Calculated properties

formula & symmetry & theory & K0 [GPa] \\
\hline
Sc5SbSe4 & Immm & PBEsol & 86 \\
Y3ZnAl2 & P-3m1 & MACE-MPA-0 (machine-learned potential) & 62 \\
IrZrSb & P-42m & r2SCAN & 149 \\
Sn3Ba & I4/mmm & PBEsol & 41 \\